DFT results

the elementary step ZnI₂* + * → ZnI* + I* on Mo(110) was studied in RPBE//rev-vdW-DF2, where its transition-state energy relative to the gas-phase reactant equals -2.26 eV. the reaction Ru(dmpd)2* → Ru(dmpd)* + dmpd* on Ru(0001) precovered with 3.8 NH per nm² (1.59 nm² cell, dmpd: 2,4-dimethylpentadienyl) was studied in rev-vdW-DF2 (remark: this method missed its lab check on clean surfaces' barriers; the path may rise further; any barrier to entering the layer is left out; only an estimate, as no saddle converged), where its transition-state energy relative to the gas-phase reactant equals -0.33 eV. the reaction Ir(EtCp)(cod)* → Ir(cyclo[C(CHCH3)CHCHCHCH])(cod)* + H* on Ir(211) precovered with 5.5 H per nm² (1.82 nm² cell, cod: 1,5-cyclooctadiene) was studied in r2SCAN+rVV10//rev-vdW-DF2 (remark: the same calculation in rev-vdW-DF2 missed its lab check on clean surfaces' barriers; any barrier to entering the layer is left out), where its transition-state energy relative to the gas-phase reactant equals -3.09 eV. Within optB88-vdW//rev-vdW-DF2, the reaction Rh(cod)(Cp)* → Rh(cod)* + (Cp)* on Rh(211) precovered with 7.9 O per nm² (1.78 nm² cell, cod: 1,5-cyclooctadiene) (remark: the same calculation in rev-vdW-DF2 missed its lab check on clean surfaces' barriers; the layer rearranges into a higher form than its reference, and a lower one may exist; the top lies below the separated reactants or products) is found to have a transition-state energy relative to the gas-phase reactant of -1.14 eV and a change in transition-state energy from the clean surface, with both energies relative to the gas of 1.74 eV.